Calculations on GaGeBr (Cmcm) with HSEsol yield a computed E_g^dir of 0.94 eV, a crystal density of 4.51 g/cm3 and an energy relative to the most stable decomposition products of -7 meV/atom.

With r2SCANh, we obtain for ordered Ge0.5Si0.5S2 (I-4) a computed E_g^dir of 3.74 eV, a computed E_g (with SOC) of 3.52 eV, a crystal density of 2.73 g/cm3 and an energy relative to the most stable decomposition products of 14 meV/atom.

With HSE06, we obtain for CuHg2GaS4 (I-42m) a computed E_g^dir of 1.03 eV.

Calculations on Ba3Bi2NbO9 (C2/m) with HSE06 yield a computed E_g^dir of 1.44 eV.

With HSE06, we obtain for RaSrTi2O6 (I4mm) a computed E_g^dir of 3.44 eV, a computed E_g (with SOC) of 3.44 eV, a crystal density of 6.53 g/cm3 and an energy relative to the most stable decomposition products of 32 meV/atom.

Calculations on Mg2SeS (P-4m2) with r2SCAN+rVV10 yield a computed E_g^dir of 3.44 eV.

Calculations on Ge2SiSe6 (C2/c) with HSE06 yield a computed E_g^dir of 1.99 eV.

Calculations on ordered InSe0.5S0.5 (P3m1) with HSE06 yield a computed E_g^dir of 1.97 eV and a computed E_g (with SOC) of 1.00 eV.

With HSE06, we obtain for Cr2UO6 (P-31m) a computed E_g^dir of 2.75 eV.

Calculations on Na3Cd2Cl7 (Cmc21) with HSE06 yield a computed E_g^dir of 4.56 eV and a computed E_g (with SOC) of 4.55 eV.

Calculations on Cr2WO6 (Pbcn) with r2SCAN+U+rVV10 yield a computed E_g^dir of 1.35 eV.

Calculations on ReTeSe (F-43m) with HSE06 yield a computed E_g^dir of 1.12 eV.

With HSE06, we obtain for lithium calcium silicate (I-42m) a computed E_g^dir of 7.72 eV.

Calculations on ordered AuIn0.5Ga0.5O2 (P-3m1) with HSE06 yield a computed E_g^dir of 2.75 eV, a crystal density of 9.98 g/cm3 and an energy relative to the most stable decomposition products of 82 meV/atom.

With HSE06, we obtain for TlTbCl4 (C2/c) (remark: 4f levels left out) a computed E_g^dir of 5.61 eV and a computed E_g (with SOC) of 5.40 eV.

Calculations on Sb2O(SO4)2 (P41212) with HSE06 yield a computed E_g^dir of 5.77 eV, a crystal density of 3.62 g/cm3 and an energy relative to the most stable decomposition products of -17 meV/atom.

With r2SCANh, we obtain for GaSiO3 (C2/c) a computed E_g^dir of 5.48 eV, a crystal density of 3.23 g/cm3 and an energy relative to the most stable decomposition products of 60 meV/atom.

With HSE06, we obtain for Ag3Sn2Si3P6 (I-43m) a computed E_g^dir of 0.56 eV.

Calculations on RbSnH (P21/m) with HSE06 yield a computed E_g^dir of 1.02 eV.

Calculations on Dy2TeS2 (Pnma) with HSE06 (remark: 4f levels left out) yield a computed E_g^dir of 1.10 eV and a computed E_g (with SOC) of 0.91 eV.

Calculations on Ba3W2O9 (R-3c) with r2SCANh yield a computed E_g^dir of 4.89 eV, a computed E_g (with SOC) of 4.78 eV, a crystal density of 7.39 g/cm3 and an energy relative to the most stable decomposition products of -1 meV/atom.

Calculations on CaAl2Sb2O7 (R32) with HSE06 yield a computed E_g^dir of 4.70 eV, a crystal density of 4.07 g/cm3 and an energy relative to the most stable decomposition products of 43 meV/atom.

With HSE06, we obtain for HgIn2Se3 (R3m) a computed E_g^dir of 0.07 eV.

With HSE06+D3, we obtain for Sc2TeS2 (P-3m1) a computed E_g^dir of 2.22 eV, a computed E_g (with SOC) of 1.22 eV, a crystal density of 4.05 g/cm3 and an energy relative to the most stable decomposition products of 109 meV/atom.